Relaxed structures from a DFT study of the reaction HCOOH* → COOH* + H* on Ru(10-15) precovered with 8.9 O per nm²

They can include metastable forms and reference structures, such as a clean host or a free molecule. Learned potentials proposed many of the starting structures, and made any amorphous part.

A slab (O12Ru80), relaxed in rev-vdW-DF2 with the first 40 atoms held:
92
Lattice="12.5651 0 0 -1.1695 10.7792 0 0 0 25" pbc="T T F"
Ru 6.883 0.747 6
Ru 6.591 3.442 6
Ru 6.299 6.136 6
Ru 6.006 8.831 6
Ru 0.308 0.034 6.134
Ru 0.016 2.728 6.134
Ru -0.276 5.423 6.134
Ru -0.569 8.118 6.134
Ru 4.544 1.856 6.803
Ru 4.252 4.551 6.803
Ru 3.96 7.246 6.803
Ru 3.667 9.941 6.803
Ru 10.535 1.143 6.937
Ru 10.242 3.838 6.937
Ru 9.95 6.533 6.937
Ru 9.657 9.227 6.937
Ru 2.498 0.271 7.607
Ru 2.205 2.966 7.607
Ru 1.913 5.661 7.607
Ru 1.621 8.355 7.607
Ru 8.196 2.252 7.741
Ru 7.903 4.947 7.741
Ru 7.611 7.642 7.741
Ru 7.318 10.337 7.741
Ru 0.159 1.381 8.411
Ru -0.134 4.075 8.411
Ru -0.426 6.77 8.411
Ru -0.718 9.465 8.411
Ru 6.149 0.667 8.544
Ru 5.857 3.362 8.544
Ru 5.564 6.057 8.544
Ru 5.272 8.752 8.544
Ru 10.385 2.49 9.214
Ru 10.092 5.185 9.214
Ru 9.8 7.88 9.214
Ru 9.508 10.574 9.214
Ru 3.81 1.777 9.348
Ru 3.518 4.471 9.348
Ru 3.225 7.166 9.348
Ru 2.933 9.861 9.348
Ru 8.369 0.902 10.014
Ru 8.064 3.611 9.996
Ru 7.766 6.302 10.007
Ru 7.452 8.98 9.989
Ru 1.463 2.894 10.114
Ru 1.183 5.55 10.136
Ru 0.873 8.289 10.105
Ru 1.777 0.169 10.151
Ru 5.967 2.014 10.793
Ru 5.667 4.712 10.816
Ru 5.382 7.408 10.839
Ru 5.094 10.088 10.806
Ru 11.948 1.291 10.935
Ru 11.662 3.995 10.92
Ru 11.418 6.697 10.939
Ru 11.108 9.393 10.899
Ru 3.964 0.423 11.609
Ru 3.694 3.138 11.638
Ru 3.367 5.801 11.608
Ru 3.102 8.526 11.651
Ru 8.787 10.516 11.746
Ru 9.583 2.407 11.824
Ru 9.393 5.085 11.75
Ru 9.111 7.809 11.815
Ru 1.044 6.899 12.323
Ru 1.562 1.484 12.352
Ru 7.59 0.909 12.48
Ru 7.314 3.447 12.466
Ru 1.213 4.313 12.466
Ru 6.935 6.179 12.504
Ru 6.662 8.938 12.505
Ru 0.663 9.682 12.478
Ru 12.149 0.046 13.149
Ru 11.806 2.568 13.159
O 2.485 2.965 13.234
Ru 11.594 5.468 13.211
O 8.739 6.328 13.198
Ru 11.358 7.96 13.226
O 8.494 9.177 13.216
Ru 5.322 1.909 13.349
O 1.949 8.369 13.289
Ru 5.092 4.621 13.377
Ru 4.811 7.322 13.377
Ru 4.507 10.071 13.374
O 8.584 2.304 13.603
O 0.091 3.975 14.162
O -0.444 9.631 14.183
O 5.311 0.573 14.728
O 5.002 3.253 14.688
O 4.882 5.972 14.72
O 11.34 6.691 14.654
O 4.581 8.679 14.693
